First-principles data

Calculations on Sr3Au4Si4 [Immm] with r2SCAN meta-GGA yield a bare Drude plasma energy of 4.05 eV, a smallest principal value of unscreened ħω_p of 3.55 eV, a lowest-energy plasmon of 13.03 eV, a negative of the ratio of the real to the imaginary part of the permittivity at 633 nm of 0.02, a solar energy absorption of an opaque layer of 44 % and a visible light transmission (VLT) through a 10 nm film of 38 %.